Q: What does DFT (LDA) give for Fe at the Mn position in YCuMnTe3 (Cmcm) (1 out of 6) (remark: doubtful: it includes the strain energy of another functional's geometry)?
A: The substitutional energy is 1.75 eV.

Q: What does MS1 give for a (110)-oriented La2AuP2O surface (C2/m) (11.9-Å-thick slab)?
A: The ionization energy is 2.82 eV.

Q: What does DFT-PBEsol give for Zr at the Sr position in Sr4YSe5 (I4/m) (1 out of 16)?
A: The DOS near E_F (about ±0.4 eV) is 0.247 states/eV per atom.

Task: estimate the DFT-PBEsol result for the (110) surface of Ti2WNi (P4/mmm) (4.4 Å film).
Answer: workfunction 4.37 eV

Task: estimate the HSE12 result for a sheet of InRhF6 (C2/m) (2 layers).
Answer: calculated band gap E_g 4.74 eV

Q: What does BEEF-vdW give for Ca3Ni4Sn4 (I-43m)?
A: The DOS near E_F (about ±0.4 eV) is 0.630 states/eV per atom.

Task: estimate the SG4 result for Sn at the Si position in Rh2Si (Pnma) (1 out of 8).
Answer: DOS near E_F (about ±0.4 eV) 0.689 states/eV per atom

Q: What does BEEF-vdW give for a neutral vacancy on the Ge sublattice (5-fold site) in BaMg4Ge3 (P4/mmm) (32-atom supercell, elemental reference states) (remark: doubtful: it includes the strain energy of another functional's geometry)?
A: The defect formation enthalpy ΔH_f is 1.71 eV.

Q: What does DFT-HSE06 give for RbSeS2 (P1)?
A: The calculated band gap E_g is 2.05 eV.

Task: estimate the DFT (LDA) result for a (010)-oriented SnPtO4 surface (Cmmm) (13.2-Å-thick slab) (remark: doubtful: it includes the strain energy of another functional's geometry).
Answer: E_surf 1.28 J/m2

Task: estimate the DFT-PBEsol result for NbCu2 (P6_3/mmc).
Answer: DOS near E_F (about ±0.4 eV) 1.085 states/eV per atom, isotropic shear modulus μ (Hill approximation) 79.26 GPa, Hill-averaged Young's modulus 208.3 GPa, stiffness matrix element C11 289.1 GPa, stiffness matrix element C12 143.7 GPa and stiffness matrix element C13 125.9 GPa

Q: What does SCAN0 give for Ge substituting for C (next to 2 Si and 2 Ti) in Ti2Si3C5 (I-4m2) (1 in 25)?
A: The calculated largest spacing between adjacent energy levels near the Fermi level is 1.760 eV and the calculated highest occupied to lowest unoccupied eigenvalue gap is 1.760 eV.

Q: What does DFT-r2SCAN give for a (10-10)-oriented Hf3Zr3GaBi2 surface (P-62m) (19.7-Å-thick slab)?
A: The mean nearest-neighbor separation is 2.843 angstrom, the extent of the slab's atomic coordinates along the surface normal is 17.93 angstrom and the shortest interatomic contact is 2.672 angstrom.

Q: What does DFT-PBEsol give for EuH2 (Pnma)?
A: The maximum local spin moment is 6.580 μB.

Q: What does PET-MAD-S 1.6 (machine-learned potential) give for Mg3SeTe2 (Cc)?
A: The E_f is -1.20 eV atom⁻¹.

Task: estimate the DFT-PBEsol result for a (10-10)-oriented hR24-WB3 surface (R-3m) (7.5-Å-thick slab).
Answer: DOS near E_F (about ±0.2 eV) 0.307 states/eV per atom

Q: What does r²SCAN+D3(BJ) give for a 2D sheet of ZrBrCl (P2_1/m) (thickness of 2 layers)?
A: The ionization energy is 4.56 eV.

Task: estimate the DFT-HSE06 result for Ge at the Ga position in Ga2TaSbO8 (Cmmm) (1 out of 8) (remark: doubtful).
Answer: total spin magnetic moment of the cell 0.000 μB and maximum local spin moment 0.000 μB

Task: estimate the DFT-PBEsol result for Ga substituting for Zn (next to 8 Zn) in YScZn6 (P4/mmm) (1 in 24).
Answer: substitutional energy 0.06 eV

Task: estimate the DFT-PBEsol result for a neutral vacancy on the Ir sublattice in Ca2IrAgC (P4/mmm) (30-atom supercell, elemental reference states).
Answer: defect formation enthalpy ΔH_f 3.77 eV

Q: What does DFT-PBEsol give for Sb at the P position (site 2 of 3) in Ga4NP3 (R3m) (1 out of 12)?
A: The substitutional energy is 1.61 eV.

Q: What does DFT-r2SCAN give for a neutral interstitial H atom in ordered In1.5Ga0.5NAs (Cm) (48-atom supercell, elemental reference states)?
A: The defect formation enthalpy ΔH_f is 0.12 eV.

Task: estimate the DFT-PBEsol result for P at the S position (next to 1 Co and 3 Cr) in Cr4CoGaS8 (F-43m) (1 out of 32) (remark: doubtful: the moment doesn't fit the electron count, so bands are partly filled on this k-mesh).
Answer: calculated highest occupied to lowest unoccupied eigenvalue gap 0.000 eV

Q: What does DFT-r2SCAN give for a (10-10)-oriented LaIr surface (P6_3/mmc) (3.8-Å-thick slab)?
A: The calculated band gap E_g is 0.00 eV.

Task: estimate the optPBE-vdW result for 2H-WTe2 (P6_3/mmc).
Answer: atomic volume 27.0 Å3/atom

Q: What does DFT-PBEsol give for ordered Al0.5In0.25Ga0.25Te0.25Se0.25S0.5 (Pm)?
A: The average nearest-neighbor distance around In (CN = 4) is 2.621 angstrom and the average nearest-neighbor distance around Al (CN = 4) is 2.440 angstrom.

Task: estimate the DFT-r2SCAN result for MnNiZn6 (P4/mmm).
Answer: DOS near E_F (about ±0.4 eV) 0.326 states/eV per atom, spin polarisation of the electronic states near the Fermi level -8.08 % and maximum local spin moment 3.606 μB

Q: What does DFT-r2SCAN give for a (001) thin film of RhPt2Bi4 (slab thickness of about 12 Å, surface indexed in the ordered cell)?
A: The workfunction is 4.29 eV.

Q: What does DFT-r2SCAN give for a neutral Ti-on-Mn antisite in AgMnTiS4 (Imma) (28-atom cell)?
A: The DOS near E_F (about ±0.4 eV) is 0.376 states/eV per atom, the spin polarisation of the electronic states near the Fermi level is 9.89 %, the total spin magnetic moment of the cell is 4.698 μB and the maximum local spin moment is 3.824 μB.

Task: estimate the PET-OMAD-S (machine-learned potential) result for Sb at the Mo position (site 2 of 2) in WTiMo2S8 (Pmm2) (1 out of 4) (remark: doubtful: it includes the strain energy of another functional's geometry).
Answer: substitutional energy 4.12 eV

Task: estimate the DFT-PBEsol result for Ti3MnCo4 (Im-3m).
Answer: magnetization M 0.76 μB/atom

Q: What does DFT-HSE06 give for NaBa3SrTa3O12 (R-3m)?
A: The mass density is 7.469 g/cm³, the mean nearest-neighbor separation is 2.159 angstrom, the lattice parameter a is 11.62 angstrom, the lattice parameter c is 7.177 angstrom, the average nearest-neighbor distance around Ba (CN = 12) is 2.922 angstrom and the average nearest-neighbor distance around Sr (CN = 12) is 2.894 angstrom.